DFT results

1. olivine LiCdPO₄: revPBE (remark: doubtful: it includes the strain energy of another functional's geometry) ΔEf -1.9 eV atom⁻¹
2. KCuO in P6₃/mmc, No. 194: GGA-PBEsol unit-cell parameter a 3.478 Å, c-axis length 8.755 Å, density ρ 4.295 g/cc, mean NN distance 2.329 Å; vs experiment: KCuO (KAgO type, I-4m2): density = 3.32 g/cm³ (X-ray density)